Simulation summary

According to mTASK, Al₄Ga₂P₃Sb₃ (space group P4̄m2) has a theoretical direct band gap of 1.476 eV. At the r2SCAN meta-GGA level, tetragonal CaTiO3 (space group I4/mcm) (+0.8% uniaxial strain along [100]) shows a strain energy of 0.489 meV/atom and an axial stress under uniaxial loading (tensile positive) of 2.010 GPa.